Computed values

At the DFT (r2SCAN) level, a defect pair of a vacant Si site and an O-on-N antisite in sinoite (disilicon dinitride oxide) (in its lowest form at each charge) (remark: not checked against measurements) shows a lowest principal elastic dipole moment at charge +1 and E$_F$ = E$_v$ (positive sign: defect expands the lattice) of -17.4 eV, an intermediate principal value of the elastic dipole tensor (positive = expansive) for charge state +1, Fermi level at the VBM of -13.6 eV and a largest principal value of the elastic dipole tensor in charge state +1 with the Fermi level at the VBM (positive for lattice expansion) of 2.5 eV.
According to hybrid DFT (HSE06), interstitial Co in C [Fd-3m] (in the lowest form on its migration path) (remark: a rival form or path lies close; the same calculation in r2SCAN missed its lab check) has a lowest principal elastic dipole moment at charge 0 (positive sign: defect expands the lattice) of 21.8 eV, an intermediate eigenvalue of the elastic dipole tensor in charge state 0 (positive for lattice expansion) of 58.7 eV and an elastic dipole tensor, max. principal value (q = 0, > 0 for expansion) of 58.7 eV.